Q: What does a mean-field microkinetic model on RPBE//rev-vdW-DF2 (worse than guessing on published processes) give for thermal ALD of CoAl on Al/Co-terminated CoAl(110) from CoCp2, then Al(CH3)3, then H2 (doses: 10 Pa for 2 s then 100 Pa for 10 s then 100 Pa for 10 s, with 5 s purges) (remark: this model missed its lab check; the model has no sink for the precursor's carbon, so any that stays limits growth; the cycles deposit an excess of the co-reactant's metal, with solid C favoured)?
A: The net Al growth per cycle (400 °C) is 3.9 atoms/nm² and the net Co growth per cycle (400 °C) is 0.014 atoms/nm².

Q: What does a mean-field microkinetic model on rev-vdW-DF2 (worse than guessing on published processes) give for thermal ALD of TiAl on Al-terminated γ-TiAl(110) from Ti(N(CH3)2)2Cl2, then AlH(CH3)2 (doses: 10 Pa for 2 s then 100 Pa for 10 s, with 5 s purges) (remark: this model missed its lab check; growth from the precursor alone may be false; the model has no sink for the precursor's carbon, so any that stays limits growth; some by-products' volatility is assumed; saturation is unsure, as dense layers rebuild the surface; the cycles deposit an excess of the co-reactant's metal, with solid AlN favoured; the co-reactant alone keeps depositing its own metal; may be a numerical spike)?
A: The net Al growth per cycle (300 °C) is 5.7 atoms/nm² and the net Ti growth per cycle (300 °C) is 0.12 atoms/nm².

Task: estimate the a mean-field microkinetic model on optB88-vdW//rev-vdW-DF2 (worse than guessing on published processes) result for RuAl ALD (thermal, substrate: Al-terminated RuAl(100), pulse 1: Ru(acetylacetonate)3, pulse 2: Al(CH3)3) (doses: 10 Pa for 2 s then 100 Pa for 10 s, with 5 s purges, acac: acetylacetonate) (remark: this model missed its lab check; the model has no sink for the precursor's carbon, so any that stays limits growth; saturation is unsure, as dense layers rebuild the surface; no growth of RuAl, with solid Al2O3 favoured; that may be false, as this functional puts deposition too far uphill; not yet steady).
Answer: net Al growth per cycle (200 °C) 0.013 atoms/nm², net Ru growth per cycle (200 °C) 0.0063 atoms/nm², net Al growth per cycle (300 °C) 0.023 atoms/nm² and net Ru growth per cycle (300 °C) 0.00 atoms/nm²

Q: What does a mean-field microkinetic model on r²SCAN+rVV10//rev-vdW-DF2 (worse than guessing on published processes) give for Al3Ti thermal ALD (substrate: Al-terminated Al3Ti(110), pulse 1: Ti(N(CH3)2)4, pulse 2: Al(CH3)2Cl, pulse 3: H2) (doses: 10 Pa for 2 s then 100 Pa for 10 s then 100 Pa for 10 s, with 5 s purges) (remark: this model missed its lab check; the model has no sink for the precursor's carbon, so any that stays limits growth; saturation is unsure, as dense layers rebuild the surface; the cycles deposit an excess of the co-reactant's metal, with solid AlN favoured; the co-reactant alone keeps depositing its own metal)?
A: The net Al growth per cycle (300 °C) is 2.3 atoms/nm², the net Ti growth per cycle (300 °C) is 0.00 atoms/nm², the net Al growth per cycle (400 °C) is 410 atoms/nm² and the net Ti growth per cycle (400 °C) is 0.052 atoms/nm².